{"compound": "Ca3In2O6", "space_group": "I4/mmm", "method": "r²SCAN+D3(BJ)", "me* [m_0]": 0.34}
{"compound": "ordered AlP0.4As0.2Sb0.4", "space_group": "R3m", "method": "PET-OMat-S (machine-learned potential)", "elastic modulus C44 [GPa]": 30.79, "Hill-averaged Poisson ratio": 0.264, "empirically predicted hardness HV [GPa]": 5.204, "longitudinal acoustic velocity (polycrystalline average) [km s⁻¹]": 5.591, "aggregate shear-wave velocity VS [km s⁻¹]": 3.166, "Debye temperature derived from elastic moduli [K]": 359.0}
{"compound": "Cu2In", "space_group": "I4/mmm", "method": "HSE06", "electronic DOS in a window of about ±0.2 eV centered on the Fermi energy [states/eV per atom]": 0.176, "average Fermi velocity [10⁵ m/s]": 14.87}
{"compound": "Sr2Ca2Zn2BiAs3", "space_group": "Cm", "method": "r²SCAN", "V/N [Å³ per atom]": 26.6}
{"compound": "ordered PdNi2Zn0.5Cd2.5", "space_group": "I4/mmm", "method": "HSE06", "formation energy from the elements [eV per atom]": -0.19}
{"compound": "ordered Cd0.75Hg0.25S0.25Te0.75", "space_group": "P3m1", "system": "uniaxial [11-20] strain of -1.5%", "method": "Stillinger-Weber (force field)", "remark": "without LO-TO splitting", "maximum zone-center phonon frequency (no LO-TO splitting) [cm-1]": 339}
{"compound": "AgSbSe3", "space_group": "Cmcm", "method": "PBEsol", "electronic DOS in a window of about ±0.4 eV centered on the Fermi energy [states/eV per atom]": 0.295}
{"compound": "Pb5ZnS6", "space_group": "P-3m1", "method": "MGGAC", "me* [m_0]": 0.30}